Simulation summary

WGe₂ (tungsten digermanide) in I4/mmm, (001) surface, 8.2 Å thick film | r²SCAN+rVV10 (remark: doubtful: it includes the strain energy of another functional's geometry) | surface energy 1.9 J/m²
Rb₂TeCl₆ (rubidium hexachlorotellurate(IV)) in Fm-3m | r2SCAN | mean electronic relative permittivity 3.167 | long-wavelength refractive index (mean over directions) 1.780 | birefringence (extraordinary less ordinary index) 0.000 [experimental value: refractive index = 1.867 (K2PtCl6 type, at 589 nm)]
GaBAl2As2Sb2 in Cm, (010) surface, 6.0 Å film | PET-MAD-S 1.6+D3(BJ) (machine-learned potential) | surface energy 0.8 J/m²
LaYS₃ (lanthanum yttrium sulfide) in P3m1, (11-20) surface, 6.7 Å thick film | PBEsol | mean distance to the nearest neighbour 2.647 Å | distance between the film's outermost nuclei 5.390 Å | shortest distance between two atoms 2.499 Å